Calculated properties

Compound  Case  Method  Remark  Result
Ni_2 on clean C54 TiSi₂(001)  lowest energy found, reactions with the surface allowed  r2SCAN+rVV10  this method missed its lab check; may include a change of the surface itself; it reacts with the surface, and a lower structure may well be missing; the thin slab distorts; the surface is metastable, as it has a lower form  energy per atom to break the cluster up completely into isolated adatoms on the surface 0.16 eV
Bi_3 cluster on the clean TaC(100) surface  putative global minimum, unreacted with the surface  PBEsol  the same calculation in r2SCAN+rVV10 missed its lab check; a cluster changed between flat and heaped in this method  energy per atom to break the cluster up completely into isolated adatoms on the surface -0.26 eV; energy to remove one atom from the cluster as an isolated adatom -0.54 eV; average energy per atom needed to remove all atoms of the cluster from the surface to vacuum as free atoms 2.97 eV
a 2-atom Sb cluster on Ir(111)  lowest form found, unreacted with the surface  RPBE  the same calculation in r2SCAN+rVV10 missed its lab check  energy per atom to break the cluster up completely into isolated adatoms on the surface -0.04 eV; energy to remove one atom from the cluster as an isolated adatom -0.08 eV; average energy per atom needed to remove all atoms of the cluster from the surface to vacuum as free atoms 3.94 eV
Mo_5 cluster on the bare (0001) surface of hexagonal La₂O₃  putative global minimum, unreacted with the surface  rev-vdW-DF2  the same calculation in r2SCAN+rVV10 missed its lab check  energy per atom to break the cluster up completely into isolated adatoms on the surface 3.06 eV; energy per metal atom referenced to the bulk phase of the metal 2.52 eV; average energy per atom needed to remove all atoms of the cluster from the surface to vacuum as free atoms 4.24 eV; energy to split into supported clusters of 3 and 2 atoms 3.07 eV